- tetragonal Ru$_5$SnTi$_4$ (P4/mmm, tetragonal), (110) surface plane, 8.7 Å thick film: r2SCAN meta-GGA density of states within about 0.2 eV of the Fermi level 0.598 states/eV per atom
- orthorhombic CaCdPd (Pnma, orthorhombic), (001) surface plane, 8.4 Å thick film: r2SCAN meta-GGA (remark: doubtful) density of states within about 0.2 eV of the Fermi level 0.518 states/eV per atom
- tetragonal MoNi$_8$ (I4/mmm, tetragonal): AM05 density of states within about 0.2 eV of the Fermi level 1.271 states/eV per atom
- orthorhombic Al$_2$IrLa (Cmcm, orthorhombic), (001) surface plane, 3.7 Å thick film: vdW-DF-C09 density of states within about 0.2 eV of the Fermi level 0.968 states/eV per atom
- MoGeSi (P4/nmm), (101) surface, 12.4 Å film: optB88-vdW density of states within about 0.2 eV of the Fermi level 0.385 states/eV per atom
- orthorhombic Mo$_2$Nb$_3$W$_3$ (Immm, orthorhombic): optPBE-vdW density of states within about 0.2 eV of the Fermi level 0.494 states/eV per atom
- tetragonal BaO$_2$Y$_2$ (I4/mmm, tetragonal), (100) surface plane, 7.9 Å thick film: v2-sregTM density of states within about 0.2 eV of the Fermi level 0.810 states/eV per atom
- tetragonal Ga$_2$MgSrZn (I$\bar{4}$m2, tetragonal), (100) surface plane, 6.5 Å thick film: optB88-vdW density of states within about 0.2 eV of the Fermi level 0.619 states/eV per atom
- hexagonal Pd$_2$PtSn$_3$Y$_3$ (P$\bar{6}$2m, hexagonal), (10$\bar{1}$0) surface plane, 6.4 Å thick film: HSEsol density of states within about 0.2 eV of the Fermi level 0.547 states/eV per atom
- tetragonal Bi$_2$U (P4/nmm, tetragonal), (100) surface plane, 8.8 Å thick film: DFT-LDA (remark: not the ground state) density of states within about 0.2 eV of the Fermi level 3.271 states/eV per atom, spin polarisation near the Fermi level 79.63 %, largest spin moment on one atom 2.277 μB
- tetragonal In$_8$Mg (I4/mmm, tetragonal): r2SCAN meta-GGA (remark: doubtful) density of states within about 0.2 eV of the Fermi level 0.385 states/eV per atom
- tetragonal InPu$_2$Rh$_2$ (P4/mbm, tetragonal), (100) surface plane, 11.1 Å thick film: r2SCAN meta-GGA density of states within about 0.2 eV of the Fermi level 1.212 states/eV per atom, spin polarisation near the Fermi level 57.64 %, largest spin moment on one atom 4.899 μB
- V5S4 (I4/m), (101) surface, 11.8 Å film: HISS density of states within about 0.2 eV of the Fermi level 0.290 states/eV per atom
- tetragonal AlScTiZr (P4/nmm, tetragonal), (100) surface plane, 4.2 Å thick film: r2SCAN+SOC density of states within about 0.2 eV of the Fermi level 1.389 states/eV per atom
- monoclinic Ca$_3$Si$_4$Zn$_2$ (C2/m, monoclinic): HSE06 hybrid DFT density of states within about 0.2 eV of the Fermi level 0.207 states/eV per atom
- hexagonal Al$_2$PZr$_6$ (P$\bar{6}$2m, hexagonal), (10$\bar{1}$0) surface plane, 13.0 Å thick film: DFT-LDA density of states within about 0.2 eV of the Fermi level 1.021 states/eV per atom